Formula	Symmetry	Method	Ti quadrupolar coupling constant C$_Q$ (absolute value) [MHz]	Highest nuclear quadrupole resonance frequency of titanium [MHz]
Sr$_3$Hf$_2$TiO$_9$	P$\bar{3}$m1, No. 164	DFT (r2SCAN)	1.83	0.393